First-principles data

With PET-OMat-S (machine-learned potential), we obtain for hexagonal Ru6MoSi6 in P6/mmm, #191 (remark: without LO-TO splitting) a highest optical phonon frequency at Γ of 495 1/cm.